DFT results

When AlFe2V (space group Fm-3m) (+2% biaxial strain in the (110) plane) is calculated with WC, the wavenumber of the lowest-lying optical phonon at the Brillouin zone centre (negative if imaginary) is 235.7 cm⁻¹.